Simulation summary

HISS predicts that interstitial H near the interface of GeO2 on Ge(111) (5.8 Å into the amorphous GeO2 from interface 1, bonded to 1 O at charge +1, bonded to 1 O at charge -1) (remark: one site in one model; one charge is only metastable; includes a wider rearrangement of the stack; the H stays a proton, with its electrons on the stack's own atoms; its depth differs with its charge; the same calculation in HSE06 missed its lab check) has an ε(+1/0) − E_VBM, Ge of 1.53 eV and an ε(+1/-1) − E_VBM, Ge of 1.08 eV.
TASK gives the oxygen vacancy with added fluorine near the interface between Al2O3 and (001) germanium (0.4 Å inside the amorphous Al2O3 layer from interface 1, the top (001) Ge face) (remark: one site in one model; a metastable level in HSE06; includes a wider rearrangement of the stack; the same calculation in HSE06 missed its lab check) an ε(+1/0) − E_VBM, Ge of 0.40 eV.